Simulation summary

Q: What does LDA give for the (001) Co2Fe surface in I4/mmm, #139 (t_film = 5.3 Å)?
A: The DOS within ~0.2 eV of EF is 1.479 states/eV per atom, the spin polarisation in the vicinity of the Fermi level is -55.95 % and the highest spin magnetic moment among all atomic sites is 2.271 Bohr magnetons.

Q: What does r²SCAN give for W replacing Nb in ordered Ta0.75Nb0.25As0.75P0.25 in C2, #5 (substituted fraction x = 1/4) (remark: doubtful: it includes the strain energy of another functional's geometry)?
A: The substitution energy E_sub is 1.77 eV.

Task: estimate the GGA-PBEsol result for Ti2FeP2Cl2 in Cm, #8 (remark: doubtful).
Answer: lattice parameter a 12.73 Å, lattice constant b 3.269 Å, lattice parameter c 5.771 Å, mass density 3.968 g/cm³, mean distance to the closest neighbouring atom 2.273 Å and interaxial angle β in the conventional cell 97.76 °

Q: What does r²SCAN give for Ga replacing Sn in SnTiBa2O6 in Fm-3m, #225 (substituted fraction x = 1/4)?
A: The substitution energy E_sub is 1.67 eV.

Task: estimate the GGA-PBEsol result for the (11-20) surface of In5As2Sb3 in R3m (6.7 Å film).
Answer: specific surface energy 0.47 J m-2

Task: estimate the GGA-PBEsol result for As replacing O (site 1 of 3) in Ta2O5 in Pbam, #55 (substituted fraction x = 1/20).
Answer: substitution energy E_sub 5.55 eV

Task: estimate the r2SCAN+D4 result for a sheet of ordered InSe0.5S0.5 in P3m1, #156 (4 monolayers).
Answer: calculated direct gap Eg,dir 1.218 eV

Q: What does LDA give for the (001) orthorhombic NiGe surface (t_film = 8.8 Å)?
A: The E_vac − EF is 4.64 eV.

Task: estimate the PBE0@PBE result for the (10-10) 4H-SiC surface (H-terminated 5.3 Å slab).
Answer: calculated band gap 4.89 eV
As measured, bulk SiC (4H, P63mc) has a band gap of 3.3 eV (approximate).

Task: estimate the LDA result for the (10-10) hexagonal Pd2Si surface (t_film = 16.7 Å).
Answer: E_vac − EF 5.04 eV
Experimentally, Pd2Si (P-62m) has a work function of 5.1 eV.

Task: estimate the GGA-PBE result for the (111) cubic SnRb2Br6 surface (t_film = 12.7 Å).
Answer: E_vac − E_CBM 4.86 eV

Task: estimate the r²SCAN result for Sb replacing Nb in Nb2CN in R-3m, #166 (substituted fraction x = 1/14).
Answer: DOS within ~0.4 eV of EF 0.312 states/eV per atom

Task: estimate the r²SCAN result for ThHfSi2O8 in I-4m2, #119.
Answer: calculated band gap 5.22 eV

Task: estimate the LDA result for a (110) film of Ga2RuLi (approximately 11 Å thick).
Answer: calculated band gap 0.00 eV

Task: estimate the GGA-PBEsol result for AlCo3 in Pm-3m, #221.
Answer: ΔHf -0.16 eV/atom

Q: What does GGA-PBE give for InSc2Y2N5 in C2/m, #12?
A: The mean atomic volume is 13.1 Å^3/atom.